Calculated properties

ErCsS4 [P4/nbm] by PBEsol (remark: not the ground state) → magnetization M 0.46 Bohr magnetons per atom
SiGe5C6 [P31m] by PET-OMat-S (machine-learned potential) → V/N 12.3 Å³ per atom
rock-salt CdS(110) surface [Fm-3m], 5.7 Å thick by WC (remark: doubtful: it includes the strain energy of another functional's geometry) → surface energy per unit area 0.82 J/m2
SnGeO2 [P4/nmm], neutral missing oxygen atom (next to 4 Ge), supercell size: 32 atoms by rev-vdW-DF2 → average outward relaxation of the first-neighbor shell around the defect -0.004 Å, maximum change in position of a host atom 0.059 Å